Simulation summary

When NaCdSb in Pnma ((001) biaxial strain, ε = +0.8%) is calculated with DFT (PBEsol), the a-axis length is 7.991 Å, the b-axis length is 4.773 Å, the lattice parameter c is 8.366 Å, the ρ is 5.353 g/cc, the average distance from each atom to its closest neighbor is 2.976 Å and the shortest Cd–X distance (X in the first shell) is 2.857 Å.